First-principles data

formula & space group & method & result \\
\hline
X2-Lu2SiO5 & C2/c & r2SCAN & mean on site force constant (Lu) 251 N/m; mean on site force constant (Si) 751 N/m; mean on site force constant (O) 274 N/m \\
monoclinic As$_{2}$FeO$_{6}$ & C2/m, no. 12 & r²SCAN+U & mean on site force constant (Fe) 122 N/m; mean on site force constant (As) 600 N/m; mean on site force constant (O) 285 N/m \\
hexagonal PtS$_{2}$ & P6$_{3}$mc, no. 186 & r²SCAN+rVV10 & mean on site force constant (Pt) 356 N/m; mean on site force constant (S) 179 N/m \\
orthorhombic Ba$_{2}$Ge & Pnma, no. 62 & r2SCAN & mean on site force constant (Ba) 44 N/m; mean on site force constant (Ge) 48 N/m \\
Mg2In2Se4S & P-3m1 & r²SCAN+rVV10 & mean on site force constant (Mg) 67 N/m; mean on site force constant (In) 154 N/m; mean on site force constant (Se) 120 N/m; mean on site force constant (S) 66 N/m \\
hexagonal Ba$_{3}$O$_{9}$Te$_{2}$ & P6$_{3}$/mmc, no. 194 & r2SCAN & mean on site force constant (Ba) 85 N/m; mean on site force constant (Te) 748 N/m; mean on site force constant (O) 201 N/m \\
monoclinic Cd$_{2}$MgO$_{3}$ & Cc, no. 9 & r2SCAN & mean on site force constant (Mg) 204 N/m; mean on site force constant (Cd) 148 N/m; mean on site force constant (O) 174 N/m \\
L10 FePt & P4/mmm, no. 123 & r2SCAN & mean on site force constant (Fe) 116 N/m; mean on site force constant (Pt) 192 N/m \\
trigonal ordered Cd$_{0.2}$Zn$_{0.8}$S & P3m1, no. 156 & r2SCAN & mean on site force constant (Cd) 119 N/m; mean on site force constant (Zn) 105 N/m; mean on site force constant (S) 145 N/m \\
double perovskite Gd$_{2}$IrMgO$_{6}$ & - & r2SCAN & mean on site force constant (Gd) 183 N/m; mean on site force constant (Mg) 183 N/m; mean on site force constant (Ir) 612 N/m; mean on site force constant (O) 186 N/m \\
SnV4S8 & F-43m & r2SCAN & mean on site force constant (Sn) 215 N/m; mean on site force constant (V) 175 N/m; mean on site force constant (S) 144 N/m \\
monoclinic BaP$_{3}$ & C2/m, no. 12 & r²SCAN+rVV10 & mean on site force constant (Ba) 65 N/m; mean on site force constant (P) 167 N/m \\
tetragonal Cl$_{2}$LaO$_{2}$U & P4mm, no. 99 & r²SCAN+U & mean on site force constant (La) 186 N/m; mean on site force constant (U) 182 N/m; mean on site force constant (O) 135 N/m; mean on site force constant (Cl) 56 N/m \\
rhombohedral CuMn$_{3}$S$_{8}$Sn$_{2}$ & R3m, no. 160 & r2SCAN & mean on site force constant (Cu) 65 N/m; mean on site force constant (Mn) 88 N/m; mean on site force constant (Sn) 162 N/m; mean on site force constant (S) 108 N/m \\
Y3IrO6 & R-3 & r2SCAN & mean on site force constant (Y) 239 N/m; mean on site force constant (Ir) 486 N/m; mean on site force constant (O) 188 N/m \\
tetragonal AlInMnSe$_{4}$ & I$\bar{4}$, no. 82 & r²SCAN+rVV10 & mean on site force constant (Mn) 103 N/m; mean on site force constant (In) 143 N/m; mean on site force constant (Al) 172 N/m; mean on site force constant (Se) 125 N/m \\